Simulation summary

At the PBEsol on HSE06 geometries level, Ru_Ga in hexagonal gallium nitride (charge +2, spin 1/2, about Cs symmetry, nucleus: Ga with 4 N at 1.92 to 2.02 Å, 3.24 Å from the atom with the most spin, mean of 2 alike) (remark: the isotropic part lacks core polarization) shows an isotropic hf interaction constant a of ⁶⁹Ga of 8.56 MHz and an axial hyperfine coupling constant b of ⁶⁹Ga (with A∥ = a + 2b) of 2.07 MHz. At the HSE level, Ca on Ga's site next to interstitial Ga in β-Ga2O3 [C2/m] (charge +1, spin 1/2, on the Ga site with 6 O at a mean 2.00 Å, about C1 symmetry, nucleus: Ga with 4 O at 1.82 to 2.12 Å and 1 Ga at 2.47 Å, part of the defect and with the most spin) (remark: this charge is never the stable one; the isotropic part lacks core polarization) shows an isotropic hf interaction constant a of ⁶⁹Ga of 2136 MHz and an axial hyperfine coupling constant b of ⁶⁹Ga (with A∥ = a + 2b) of 73.5 MHz.